Simulation summary

When the (11-20) surface of Pd2Te3 in R-3m (8.1 Å film) is calculated with optPBE-vdW, the calculated electronic band gap is 0.00 eV.